Calculated properties

LaYW2C3 (Cm); DFT (r2SCAN); density: 9.43 g/cm³; cohesive energy: 6.97 eV/atom; states at Fermi level: 0.48 per eV per atom
Ag2YScO4 (Pnnm); DFT (PBE); density: 5.56 g/cm³; energy above competing phases: 19 meV/atom; cohesive energy: 5.49 eV/atom
lithium hexahydroxoplatinate(IV) (P312); hybrid DFT (HSE06); theoretical band gap: 3.93 eV
Zr2CuCd (Fm-3m); DFT (PBE); magnetic moment: 0.00 μB per atom
BaTiWO6 (P6322); DD-r2SCANH with spin-orbit coupling; excess of the least direct gap over the band gap by DD-r2SCANH: 0.36 eV
ordered BSe0.2S0.8 (R-3m); DFT (r2SCAN); density: 2.89 g/cm³; energy above competing phases: 29 meV/atom; cohesive energy: 4.93 eV/atom
Tl2PdI2Cl4 (I4/mmm); r2SCAN+rVV10; volume: 29.1 Å³ per atom
Ga2Zr5N3 (R-3m); DFT (PBE); density: 6.87 g/cm³; energy above competing phases: 24 meV/atom; cohesive energy: 6.48 eV/atom; states at Fermi level: 0.36 per eV per atom